Simulation summary

When the reaction Hf(MeCp)2(NH)* + H* → Hf(MeCp)(NH)* + MeCpH* on Hf/N-terminated HfN(100) (MeCpH: 1-methylcyclopentadiene) is calculated with harmonic transition-state theory on optB88-vdW//rev-vdW-DF2 (remark: the same calculation in rev-vdW-DF2 missed its lab check on barriers; the barrier may be far too high, as the path may not begin at the reactant's lowest pose; only an estimate, as no saddle converged), the log10 of the site-normalized backward rate constant in s⁻¹ at unit coverages, 300 °C is 4.4.
We ran harmonic transition-state theory on r2SCAN+rVV10//rev-vdW-DF2 on the reaction Ni(EtCp)* → Ni(cyclo[C(CHCH3)CHCHCHCH])* + H* on Ni/Si-terminated NiSi(010) (axes b < a < c) (remark: the same calculation in rev-vdW-DF2 missed its lab check on barriers; a bond is so stretched that an adsorbate may be little more than its pieces; the barrier may be too low, as DFT didn't follow the whole path) and found that its log10 of the site-normalized backward rate constant in s⁻¹ at unit coverages, 300 °C is 2.1.
When the reaction Si2H6* + Cl* → SiH3SiH2* + HCl* on Si-terminated CoSi2(111) precovered with 9.0 Cl per nm² (1.12 nm² cell) is calculated with harmonic transition-state theory on rev-vdW-DF2 (remark: this method missed its lab check on clean surfaces' barriers; the surface itself rearranges; the layer rearranges into a higher form than its reference, and a lower one may exist; an adsorbed state may be short-lived; the barrier may be too high, as the path starts above the reactants' lowest state; may include a further rebuilding of the surface), the log10 of the site-normalized backward rate constant in s⁻¹ at unit coverages, 300 °C is -1.9.
We ran harmonic transition-state theory on rev-vdW-DF2 on the reaction ScCp3* + H* → ScCp2* + CpH* on Sc/Si-terminated ScSi(010) (axes c < a < b) (remark: this method missed its lab check on barriers; the barrier may be far too high, as the path may not begin at the reactant's lowest pose; only an estimate, as no saddle converged) and found that its log10 of the site-normalized backward rate constant in s⁻¹ at unit coverages, 300 °C is 5.4.